First-principles data

According to DFT-HSE06, Ca5Al4Ge4V2O24 (C2) (no spin) has a cell volume per atom of 12.0 Å³/atom.

According to DFT-HSE06, monoclinic SnSi5 (#12) has a computed band gap of 0.90 eV.

According to r2SCANh, La4OsMo5O24 (P1) (remark: the magnetic order is undecided) has a maximum magnetic moment on an individual atom of 0.68 Bohr magnetons, a μ_0M_s of 0.05 T and a magnetic energy difference ΔE = E_other − EFM (lowest-energy other order) of -0.2 meV per magnetic atom.

According to DFT-r2SCAN, a neutral nitrogen vacancy (V_N) in cubic Ti3HfN4 (#221) has a net magnetic moment of the vacancy supercell relative to the pristine supercell of 0.00 Bohr magnetons.

According to r2SCAN+rVV10, the (01-12) surface plane of trigonal In2Te (#164) has a work function of 3.80 eV.

At the DFT-r2SCAN level, the (20-21) surface plane of anti-NiAs-type NbN shows a surface energy σ of 2.47 J/m².

At the DFT-r2SCAN level, Y7MoSi8O28 (P1) shows a bulk modulus of 118 GPa.

According to DFT-r2SCAN, monoclinic Ta17HfMnLi17O36 (#8) (remark: the magnetic order is undecided) has a net magnetization of 0.07 μB/atom.

According to DFT-r2SCAN, monoclinic Ag2Te3O8 (#14) has a crystal density of 6.29 g/cm3, an energy relative to competing phases of 52 meV atom⁻¹ and an atomisation energy per atom of 3.52 eV/atom.

According to DFT-r2SCAN, cubic Ga4Ni12N3 (#229) has a cell volume per atom of 10.6 Å³/atom.

At the DFT-r2SCAN level, tetragonal Al3Ru8Ge4Si3 (#129) shows a modulus of rigidity of 117 GPa and an E-modulus of 296 GPa.

According to DD-RSH-CAM, K3VO4 (P213) has an offset of the lowest direct gap above the band gap calculated with DD-RSH-CAM of 0.02 eV.

According to DFT-HSE06, ThAl4C4 (I4/m) has a computed smallest direct band-gap energy Eg,dir of 0.84 eV and a computed band gap in the presence of spin-orbit coupling of 0.35 eV.

According to DFT-r2SCAN, rhombohedral WTaN2 (#166) has a bulk modulus of 333 GPa.

At the DFT-HSE06 level, rhombohedral SrRb3IO6 (#167) shows a computed band gap of 3.71 eV.

At the DFT-r2SCAN level, cubic Al16Zn7PbO32 (#215) shows a crystal density of 4.91 g/cm3 and an atomisation energy per atom of 5.71 eV/atom.

At the DFT-r2SCAN level, the (100) surface plane of sarcopside-type Mg3P2O8 shows an ionization energy of 8.28 eV.

At the DFT-r2SCAN level, wurtz-stannite CdCu2SiSe4 shows a crystal density of 5.40 g/cm3, an energy relative to competing phases of -2 meV atom⁻¹ and an atomisation energy per atom of 3.43 eV/atom.

According to DFT-r2SCAN, Y3Os4Ga8 (Pm-3m) has a ΔHf of -0.28 eV/atom.

According to r2SCAN+rVV10, orthorhombic In4Pr13As10 (#71) (remark: 4f moments left out) has a net magnetization of 0.00 μB/atom.

According to DFT-r2SCAN, the (110) surface of Sr23SiO24 (Amm2) has an ionization energy of 2.80 eV.

According to DFT-r2SCAN, monoclinic HfNiCa2O6 (#14) has a cell volume per atom of 11.2 Å³/atom.

At the HSE06+D3 level, tetragonal GaCuSi2P4 (#121) shows a net magnetization of 0.00 μB/atom.

At the DFT-r2SCAN level, monoclinic Be2ZnS3 (#9) shows a net magnetization of 0.00 μB/atom.

According to RPBE, the (111) surface plane of tetragonal GaZn2Nb (#123) has a CO adsorption energy (RPBE) of -1.85 eV.

At the DFT-r2SCAN level, monoclinic YScO4 (#11) shows a ΔHf of -3.16 eV/atom.

Experiment gives RhSb (Pnma) a density of 10.27 g/cm³ (MnP type, bracketed value, consistent with X-ray cell). According to DFT-r2SCAN, orthorhombic RhSb (#62) has a crystal density of 10.01 g/cm3, an energy relative to competing phases of -54 meV atom⁻¹, an atomisation energy per atom of 4.52 eV/atom and a density of states at the Fermi level of 0.37 per eV per atom.

According to DFT-PBEsol, rhombohedral Hg2Zr2Hf3C2N2 (#166) has a crystal density of 12.13 g/cm3, an energy relative to competing phases of 12 meV atom⁻¹ and a density of states at the Fermi level of 0.21 per eV per atom.

At the r2SCAN+rVV10 level, tetragonal Ga2BeGeAs4 (#82) shows a net magnetization of 0.00 μB/atom.

At the DFT-r2SCAN level, K3PtO4 (I4/mmm) shows a net magnetization of 0.00 μB/atom.

As measured, Hg3Cu6Sb4S12 (R3) has a density of 5.88 g/cm³ (gruzdevite, calculated from X-ray cell). According to DFT-HSE06, gruzdevite (Hg3Cu6Sb4S12) has a computed smallest direct band-gap energy Eg,dir of 1.18 eV, a computed band gap in the presence of spin-orbit coupling of 1.16 eV, a crystal density of 5.58 g/cm3 and an energy relative to competing phases of -10 meV atom⁻¹.

At the G0W0 from r2SCAN (with r2SCAN's spin-orbit coupling added) level, Ca3GeSe3S (R3m) shows a computed direct bandgap Eg,dir (G0W0 with SOC) of 2.70 eV and a computed difference between the direct and fundamental band gaps (G0W0+SOC) of 0.11 eV.